Calculated properties

1. HfGeO4 in P-4m2: DFT (r2SCAN) (remark: doubtful) hole effective mass (harmonic mean over directions) 1.582 m₀
2. marcasite-type FeP2: DFT-PBEsol (remark: doubtful) hole effective mass (harmonic mean over directions) 3.224 m₀
3. KScTi2O6 in Pmm2: DFT (LDA) (remark: doubtful) hole effective mass (harmonic mean over directions) 2.148 m₀
4. zhangpeishanite (BaFCl), at 4.5 GPa: DFT (r2SCAN) hole effective mass (harmonic mean over directions) 1.376 m₀
5. ZrHfPtSe6 in R3, #146: rev-vdW-DF2 hole effective mass (harmonic mean over directions) 0.299 m₀
6. Sc2InBN4 in R-3m, #166: DFT-PBEsol hole effective mass (harmonic mean over directions) 0.706 m₀
7. LiYPCl in R3m, +2.25% biaxial strain in the (0001) plane: AM05 hole effective mass (harmonic mean over directions) 2.334 m₀
8. Sc2Ge2Te5 in P-3m1, #164: vdW-DF hole effective mass (harmonic mean over directions) 0.708 m₀
9. ordered InGa0.5Al0.5S3 in Cm, #8, +3% biaxial strain in the (010) plane: PBE+D3(BJ) hole effective mass (harmonic mean over directions) 0.735 m₀
10. ordered ZnTe0.75S0.25 in Cc, #9, P1 order with 42% unlike pairs: PW91 hole effective mass (harmonic mean over directions) 0.225 m₀, polycrystalline shear modulus in the Voigt-Reuss-Hill approximation 21.25 GPa, Hill Young's modulus E_H 55.54 GPa, max. Γ phonon freq. (computed cell) 261.1 cm⁻¹, ΔE vs. Cm order -4.347 meV per atom, polycrystalline Poisson's ratio ν (Hill average) 0.307
11. ZnSn3O4 in P4mm, #99: r²SCAN+D3(BJ) hole effective mass (harmonic mean over directions) 0.850 m₀
12. gamma-GaSe: PBE+D3 hole effective mass (harmonic mean over directions) 0.216 m₀ [lab value: GaSe (phase not stated): hole mass 0.5 m_e (density-of-states, approximate value, p-type, Hall constant)]
13. ordered Ge0.5Si0.5O2 in P21/c, #14: GLLB-SC hole effective mass (harmonic mean over directions) 1.488 m₀
14. InAlS3 in R3c, #161, -2% biaxial strain in the (0001) plane: DFT-PBEsol hole effective mass (harmonic mean over directions) 0.617 m₀
15. ordered Sr0.5Ca0.5ZrO3 in P4/mmm, #123: DFT (LDA) (remark: doubtful) hole effective mass (harmonic mean over directions) 1.216 m₀
16. Mg2H2GeO5 in Imm2: DFT-PBEsol hole effective mass (harmonic mean over directions) 5.834 m₀
17. ordered GeS0.25Se0.75 in Pm, #6: DFT (LDA) hole effective mass (harmonic mean over directions) 0.513 m₀
18. Ba3ZrTi2O9 in Cmm2, #35, +0.8% biaxial strain in the (100) plane: DFT-PBEsol (remark: doubtful) hole effective mass (harmonic mean over directions) 1.240 m₀
19. ordered Mg0.2Zn0.8S in R3m, #160, +1.5% biaxial strain in the (0001) plane: PBE+D3 hole effective mass (harmonic mean over directions) 0.489 m₀
20. SnGe2STe2 in Cm, +1% uniaxial strain along [010]: DFT-PBE (remark: doubtful) hole effective mass (harmonic mean over directions) 0.173 m₀
21. α-Fe2O3: DFT-PBE (remark: doubtful: the gap is so narrow that the bands may be inverted) hole effective mass (harmonic mean over directions) 0.942 m₀
22. NaBiTi2O6 in P4mm: DFT (r2SCAN) (remark: doubtful) hole effective mass (harmonic mean over directions) 1.508 m₀
23. GaS in R3m, #160, +1.2% uniaxial strain along [0001]: DFT-PBE hole effective mass (harmonic mean over directions) 0.426 m₀
24. ordered In0.25Ga0.75Se0.75S0.25 in P3m1, #156, -1% biaxial strain in the (0001) plane: r²SCAN+rVV10 hole effective mass (harmonic mean over directions) 0.364 m₀, energy relative to the unstrained structure 1.869 meV per atom, average in-plane stress (tensile positive) -1.223 GPa